Calculated properties

Compound	Symmetry	Method	Remark	Result	lab value
defect chalcopyrite ZnGa₂S₄	-	r²SCAN+rVV10	-	formation enthalpy -0.89 eV atom⁻¹	-
BaPd₂As₂	No. 139	r²SCAN	-	volume per atom 21.2 Å³/atom	-
RbPrS₂	No. 166	HSE06	4f levels left out	calculated VBM–CBM gap 3.06 eV	-
Mg8Os3SiH18	Cmmm	HSE06	-	calculated direct gap Eg^dir 2.26 eV	-
CaCuN	No. 131	r²SCAN	-	formation enthalpy -0.66 eV atom⁻¹	-
Σ5(310) boundary in molybdenum decorated with boron and phosphorus	-	PBE	-	grain boundary energy per unit area -0.967 J/m²; GB embrittlement potency 0.035 eV per solute; dilation perpendicular to the boundary plane 0.625 angstrom	-
(111) ScPdAs surface	No. 129	r²SCAN+rVV10	-	WF 4.20 eV	-
Ti₂GaN	No. 194	r²SCAN	-	D_calc 5.78 g/cc; energy relative to the most stable decomposition products -41 meV atom⁻¹; E_coh per atom 5.57 eV atom⁻¹; electronic density of states at the Fermi level N(EF) 0.41 per eV per atom	density 5.75 g/cm³ (hexagonal, from lattice parameters)